Calculated properties

## electron-induced loss of a singly charged oxygen cation from gas-phase TeOCl2 leaving neutral TeCl2 and 2 free electrons
B2GP-PLYP-D3(BJ)//ωB97X-D3(BJ) results
remark: not checked against measurements
thermochemical onset at 0 K: 17.35 eV

## Al2Ti in No. 65, cell chosen so that a < b
PBEsol + Boltzmann transport results
remark: the same calculation in r2SCAN missed its lab check
electron mean free path λ along a at 295 K, from the ρλ product and the phonon-limited resistivity: 10.6 nm
b-axis electron mean free path at 295 K, ρλ/ρ_ph: 10.5 nm
phonon-limited electron mean free path at 295 K along the c axis, calculated as ρλ divided by the phonon-limited resistivity: 10.1 nm
a-axis electron mean free path at 295 K (current-weighted average): 11.4 nm
electron mean free path along [010], weighted by contribution to the current, at 295 K: 11.3 nm
λ_e along c (current-weighted, T = 295 K): 11.0 nm

## single Fe atom on unsupported 1H-phase MoS2 monolayer with a Mo vacancy and three of the S atoms bonded to it also missing, cut from the upper face, at its adsorption site for approach from above, sheet supercell of 77 atoms
HSE06+rVV10 on r2SCAN+rVV10 geometries results
energy of the highest occupied state referenced to the atom-side vacuum level: -6.24 eV
LUMO level, with the atom-side vacuum level as zero: -5.43 eV

## amorphous phase of InGaZnO4 (3 K/ps quench), Zn atom (bonded to 4 O at 1.92 to 1.95 Å), pristine structure from quench run 5
LAK on r2SCAN geometries results
remark: such values missed their lab check; a learned potential made the glass
⁶⁷Zn quadrupole coupling C_Q (eQV_zz/h): 12.4 MHz

## gas-phase reaction Ti(tBu)Cl3 → TiCl3 + tBu
r2SCAN-D4//PBE0-D3(BJ) results
BDE at 298 K: 191.8 kJ/mol

## W-substituted SnO2 (P42/mnm, Sn-site dopant fraction x = 4.17%, N_W = 1.1×10²¹ cm⁻³), neutral dopants arranged periodically, fixed undoped r2SCAN cell, without spin-orbit interaction
HSE06 on r2SCAN geometries results
remark: not checked against measurements; dopant states pin the Fermi level, so the carrier count is an estimate
M_rms·V_cell for dopant scattering of electrons (q = 0.65 Å⁻¹, states 1.50 eV from E_c): 64 eV Å³

## Rh(C2H5)F5 adsorbed on the Rh(111) surface
rev-vdW-DF2 results
remark: this method missed its lab check; some starts fell apart, so it may be short-lived
formation energy (reference phases: Rh(s), CH4(g), HF(g), H2(g)): 3.25 eV

## Mn-for-Rh substitution at the coincidence-site-lattice interface of RhAl(110) with O-terminated α-quartz SiO2(0001), solute coverage 1 atom per 1.25 nm², 10:6 coincidence cell, 0° rotation, SiO2 strained 0.9% and -1.1%
GGA-PBEsol results
remark: not checked against measurements; an idealized interface, with no sites tried inside the SiO2; the partner has distorted
segregation energy at the most stable site, relative to a substitutional site in bulk RhAl (negative = favorable segregation): -2.35 eV